4H-SiC (P63mc), Cl on C's site next to P on Si's site, 4H polytype, charge +1, spin 1/2, on the hexagonal site of C and the hexagonal site of Si, about Cs symmetry, nucleus: Si with 4 C at 1.89 to 1.90 Å, 2.65 Å from the atom with the most spin by HSE06 -> N↑ − N↓ in the atom's Voronoi cell 0.055 electrons, p contribution to the site's PAW-sphere spin magnetisation 0.001 electrons, integrated d spin density inside the atomic PAW sphere 0.014 electrons